First-principles data

the aqueous cleavage of the Si-C bond of Si(OH)3-CH3 (a cluster model of a low-k organosilicate) by acid hydrolysis with H3O⁺, 1 further explicit water, etchant at 1 mol/L, dissociative path by ωB97M-V/SMD//B3LYP-D4 (remark: this method missed its lab check; no saddle was found, so a constrained structure stands in for it; with so few waters the separated reactants lie too high, so the etchant seems too reactive) => relative electronic energy of TS3 (Si-O bond formation with one H transfer) vs. separated reactants 111.2 kJ/mol
aq. H₂O₂ oxidation of Ga(OH)₂(H₂O)-PH₂ (Ga-P bond, GaP cluster model), 1 extra explicit H2O, 1 M etchant, multistep oxidation by ωB97M-V/SMD//B3LYP-D4 (remark: this method missed its lab check; probably too high, as this functional overestimates saddles with a long O-O bond; includes the metal's uptake of water; the metal may hold too few waters) => electronic energy of the third transition state relative to the separated reactants (P-O forms, Ga-P breaks, O-O breaks and H transfer) 49.9 kJ/mol